Computed values

Task: estimate the mBEEF result for the (010) surface of Li3TaO4 (trilithium tantalate) (C2/m) (7.6 Å film).
Answer: E_vac − E_CBM 5.0 eV